Calculated properties

[GGA-PBEsol] Sc2InN in P6_3/mmc, No. 194: E_f = -1.29 eV/atom
[r²SCAN] ErRe2 in P63/mmc: E_f = -0.32 eV/atom
[r²SCAN] CsAsF6 in R-3, No. 148: E_f = -2.64 eV/atom
[r²SCAN] Pd4Pb in I4/m, No. 87: E_f = -0.24 eV/atom
[r²SCAN] La2AlP3 in Pnma, No. 62: E_f = -1.44 eV/atom
[r²SCAN] Nb2N in P-3m1, No. 164: E_f = -0.92 eV/atom [expt.: Nb2N (phase not stated): formation enthalpy = -248.6 kJ/mol (298 K)]
[r2SCAN+rVV10] CsHf2Ti4GaSi9Te2 in Pmm2: E_f = -0.66 eV/atom
[r2SCAN+rVV10] HgCd2F6 in P-3m1, No. 164: E_f = -2.23 eV/atom
[r²SCAN] Ti2InSnC in P3m1, No. 156: E_f = -0.48 eV/atom
[r²SCAN] Li3NbO4 in C2/m, No. 12: E_f = -2.62 eV/atom
[HSEsol] Ba2CaZrH2O4 in P4/mbm, No. 127: E_f = -2.52 eV/atom
[r²SCAN] Ba2O in Ibam: E_f = -1.87 eV/atom